DFT results

Compound & Symmetry & System & Theory & Remark & Result \\
\hline
methylated amorphous SiO2 (a model of SiOCH), with 2.8 Si-CH3 and 1.4 OH per nm², carrying the product of O-H* + Ru(C6H6)(chd) → O-Ru(C6H6)(chd·H)* & - & reaction Ru(C6H6)(chd·H)* + H2 → RuH(C6H6)* + chd·H2, 1.45 nm² cell, gas at 10 Pa & transition-state theory on r2SCAN+rVV10 & not checked against measurements; a lower path may exist; an unconfirmed saddle; one patch of a glass that a learned potential made; the saddle may be that of another motion; the slab may have a lower form; with estimated vibrations & lg(A/s⁻¹) for the forward reaction of the adsorbed reactant, T = 250 °C 12.2; lg(k/s⁻¹) for the reaction starting from the adsorbed state, 250 °C -1.3 \\
Si(111) whose top-layer Si atoms each carry one Cl & - & etch step F(g) → F (on its neighbour Si), with the surface's Si-Si parted (the first reaction of F• near the Si-Si back bond of (*Si)2SiCl2; once the site has reacted with 1 Cl2), 1.15 nm² cell & HSE06-D3(BJ)//r2SCAN+rVV10 & this method missed its lab check on barriers; a barrierless path may exist; an adsorbed atom starts beneath the surface; another bond may react more easily; includes the strain of a crowded layer; its electronic state is in doubt; semilocal DFT tends to lower or remove radicals' barriers; the etchant has already bound at the start; the saddle may be that of another motion & activation barrier from the start of the path 0.49 eV; transition state energy with respect to the separated reactants -1.99 eV \\
amorphous In-Ga mixed oxide with a molar In-to-Ga ratio of 1:1 & - & In atom (neighbours O at 2.07, 2.14, 2.19, 2.23, 2.25 and 2.51 Å; nearest metal Ga at 2.98 Å; 4.07 Å from the defect) at an O vacancy (charge +1; the missing O was bonded to 1 In and 2 Ga; nearest metals Ga at 1.7 Å, Ga at 2.0 Å, In at 2.3 Å, In at 3.5 Å and In at 3.5 Å) & HSE06 on r2SCAN geometries & not checked against measurements; a learned potential made the glass; this method's Ga and In couplings were 30 to 70% too small in two measured radicals; the isotropic part lacks core polarization; this form is never the stable one in HSE06 & A$_{iso}$(¹¹⁵In) 103 MHz; principal value of A(¹¹⁵In) with the smallest magnitude 99.0 MHz; ¹¹⁵In hyperfine interaction along the principal axis of second-strongest coupling 99.0 MHz; ¹¹⁵In HFCC (largest-magnitude principal component) 109 MHz \\
InGaZnO$_4$ with an amorphous structure & - & Ga atom (bonded to 4 O; 2.62 Å from the defect) at interstitial H (charge -1; as a hydroxyl; nearest metals Ga at 2.3 Å, In at 2.4 Å, Ga at 2.4 Å, Ga at 2.6 Å and In at 3.0 Å) & DFT-r2SCAN & such values missed their lab check; a learned potential made the glass; metals trap two of the electrons, and in HSE06 such forms are almost never as stable as charge +1; includes a lasting rearrangement of the glass & NQCC C_Q for Ga-71 22.7 MHz; quadrupole asymmetry parameter η 0.86 \\
HfF$_4$ bulk phase & C2/c & etch reaction HfF4(s) + CH3OH(g) → HfF3(OCH3)(g) + HF(g) & rev-vdW-DF2//r2SCAN+rVV10 & only r2SCAN+rVV10 has a lab check's verdict & overall reaction energy per removed atom 2.31 eV \\
dissociative electron attachment to gas-phase Sb(SH)$_3$ producing Sb(SH)$_2$⁻ and SH & - & - & CCSD(T)//ωB97X-D3(BJ) & not checked against measurements & thermodynamic threshold (T = 0 K) 0.65 eV \\
bare Si0.5Ge0.5(100), with buckled dimers (p(2×2)) & - & SiH4 adsorbed, 1.22 nm² cell & optB88-vdW//r2SCAN+rVV10 & not checked against measurements; one random arrangement of the alloy & energy of molecular adsorption, with negative values meaning bound -0.38 eV \\
reaction Ru(EtCp)2(g) + 2 CH3OH(g) + 15 O2(g) → Ru(s) + 16 CO2(g) + 13 H2(g) & - & - & RPBE//rev-vdW-DF2 & this method missed its lab check, putting depositions too far uphill & E$_{elec}$(products) − E$_{elec}$(reactants) -57.09 eV; reaction free energy at 200 °C with each gas at 1 bar -64.88 eV; reaction free energy at 300 °C with each gas at 1 bar -66.09 eV; reaction free energy at 400 °C with each gas at 1 bar -67.34 eV \\